According to LAK, HfTiSi2 (hafnium titanium silicide) (C2) (remark: doubtful: it includes the strain energy of another functional's geometry) has an alloy formation enthalpy from the Cmcm parent compounds TiSi and HfSi of 23.80 meV atom⁻¹.
According to DFT (LDA), Sc4La2Ge3O2(101) surface (I4/mmm) (slab thickness = 8.4 Å) has a density of electronic states g(E) within roughly 0.2 eV on either side of the Fermi level of 0.645 states/eV per atom.
According to DFT-PBEsol, Na5LiO6 (sodium lithium oxide) (R32) has a conduction-band effective mass of 0.62 m_0.
According to DFT (LDA), the (10-10) surface plane of ScMoO2 (scandium molybdenum oxide) (R-3m) (slab thickness = 3.5 Å) has a work function φ of 4.28 eV.